First-principles data

Within r2SCAN+rVV10, Zn7CuO8 (P4/mmm) (+2% biaxial strain in the (110) plane) is found to have a density of states N(E) averaged over approximately EF ± 0.4 eV of 0.076 states/eV per atom, a DOS spin polarization near EF of -79.63 % and a maximum local spin moment of 0.641 Bohr magnetons.
IrSn (P2₁/c) was studied in vdW-DF-C09 (remark: doubtful: the average over energy may be far from the value at the Fermi level itself, and can even change the other way), where its density of states N(E) averaged over approximately EF ± 0.4 eV equals 0.264 states/eV per atom.
Ti7P3 (P63mc) was studied in r2SCAN, where its density of states N(E) averaged over approximately EF ± 0.4 eV equals 0.869 states/eV per atom.
IrO2 (Pa-3) was studied in PBEsol, where its density of states N(E) averaged over approximately EF ± 0.4 eV equals 0.611 states/eV per atom.
Within HSE06, Nb5Ge3 (I4/mcm) (-0.5% biaxial strain in the (100) plane) is found to have a density of states N(E) averaged over approximately EF ± 0.4 eV of 0.343 states/eV per atom, a strain energy of 1.095 meV/atom and an average of the two in-plane principal stresses (tension taken as positive) of -2.143 GPa.
Ge3Bi2Te6 (R3m) (+1.5% uniaxial strain along [11-20]) was studied in r2SCAN, where its density of states N(E) averaged over approximately EF ± 0.4 eV equals 0.223 states/eV per atom.
GdCoPbSi₂ (Aem2) was studied in HSE06, where its density of states N(E) averaged over approximately EF ± 0.4 eV equals 0.293 states/eV per atom, its DOS spin polarization near EF equals 1.81 % and its maximum local spin moment equals 7.094 Bohr magnetons.
Within r2SCAN, Ta₃W₂Mo (Cmmm) is found to have a density of states N(E) averaged over approximately EF ± 0.4 eV of 0.752 states/eV per atom.
Within PBEsol, NiBiO₄ (I4₁md) is found to have a density of states N(E) averaged over approximately EF ± 0.4 eV of 0.384 states/eV per atom, a DOS spin polarization near EF of -30.32 % and a maximum local spin moment of 0.623 Bohr magnetons.
Within PBEsol, WAu₃ (Pmmn) is found to have a density of states N(E) averaged over approximately EF ± 0.4 eV of 0.981 states/eV per atom, a G_VRH of 55.08 GPa, a Hill Young's modulus EH of 152.3 GPa, a Poisson's ratio νH in the Hill approximation of 0.383, a polycrystalline longitudinal sound velocity of 3.858 km s⁻¹ and a shear sound speed (polycrystalline) of 1.683 km s⁻¹.
NiAg (Pmma) (spins alternating (100) planes) was studied in optB88-vdW, where its density of states N(E) averaged over approximately EF ± 0.4 eV equals 1.654 states/eV per atom and its maximum local spin moment equals 0.000 Bohr magnetons.
Within WC, TaO₂ (P2₁/c) is found to have a density of states N(E) averaged over approximately EF ± 0.4 eV of 0.179 states/eV per atom.
Within r2SCAN, KUCuS3 (Cmcm) (+1.5% uniaxial strain along [001]) is found to have a density of states N(E) averaged over approximately EF ± 0.4 eV of 0.315 states/eV per atom, a DOS spin polarization near EF of 99.98 % and a maximum local spin moment of 2.080 Bohr magnetons.
Within LDA, Si₂CGe (Cmm2) (under uniaxial strain of +3% in the [001] direction, other dimensions fixed) is found to have a density of states N(E) averaged over approximately EF ± 0.4 eV of 0.058 states/eV per atom.
Within HSE06, ordered Zr₀.₅Ti₀.₅Si₂ (P-1) (shear strain of +1.5% between the [100] and [010] directions) is found to have a density of states N(E) averaged over approximately EF ± 0.4 eV of 0.209 states/eV per atom.
SbTeSe₄ (C2/c) was studied in OFR2, where its density of states N(E) averaged over approximately EF ± 0.4 eV equals 0.369 states/eV per atom.
orthorhombic La₂CuO₄ (under uniaxial strain of +3% in the [010] direction, other dimensions fixed) was studied in PBEsol, where its density of states N(E) averaged over approximately EF ± 0.4 eV equals 0.143 states/eV per atom, its strain energy equals 8.353 meV/atom and its uniaxial stress (+ tensile, − compressive) equals 6.867 GPa.
TiRe₃S₄Se₄ (P3m1) was studied in optB88-vdW, where its density of states N(E) averaged over approximately EF ± 0.4 eV equals 0.750 states/eV per atom.
CoPd3Au2Sn8 (Pm) was studied in PBEsol, where its density of states N(E) averaged over approximately EF ± 0.4 eV equals 0.410 states/eV per atom.
Within WC, ordered Ta₀.₅Nb₀.₅O₂ (Pmn2₁) (external pressure of 20 GPa) is found to have a density of states N(E) averaged over approximately EF ± 0.4 eV of 0.367 states/eV per atom.
RhFeBi₂O₈ (Cmmm) was studied in PBEsol, where its density of states N(E) averaged over approximately EF ± 0.4 eV equals 0.589 states/eV per atom, its DOS spin polarization near EF equals -5.55 % and its maximum local spin moment equals 1.835 Bohr magnetons.
Within r2SCAN-L, ordered TaW₀.₂₅Mo₀.₇₅ (C2/m) is found to have a density of states N(E) averaged over approximately EF ± 0.4 eV of 0.810 states/eV per atom.
ordered Cu₅Al₀.₅In₀.₅ (P-62m) was studied in vdW-DF-cx, where its density of states N(E) averaged over approximately EF ± 0.4 eV equals 0.280 states/eV per atom.
NbW₂Mo₈ (C2/m) was studied in PBEsol, where its density of states N(E) averaged over approximately EF ± 0.4 eV equals 0.551 states/eV per atom.